Calculated properties

F-43m InP(110) on P-4m2 InGaAs2(100) [zincblende (110)] by r²SCAN+rVV10 with HSE06 band edges (remark: not checked against measurements) => valence offset (film less substrate) -0.53 eV, conduction offset (film less substrate) 0.29 eV
tetragonal AlGaAs2(100) [zincblende (110)]/tetragonal InGaP2(112) [zincblende (110)], coincidence cell 3 by r²SCAN+rVV10 with HSE06 band edges (remark: not checked against measurements) => valence offset (film less substrate) 0.15 eV, conduction offset (film less substrate) 0.11 eV
P63/mmc InGaO3(11-20) on Ibam SiSe2(010) by r²SCAN+rVV10 with HSE06 band edges => valence offset (film less substrate) -0.33 eV, conduction offset (film less substrate) 0.31 eV
tetragonal zinc tin phosphide (100)/tetragonal cadmium tin phosphide (100), coincidence cell 2 by DFT-HSE06 (remark: not checked against measurements) => valence offset (film less substrate) 0.04 eV, conduction offset (film less substrate) 0.56 eV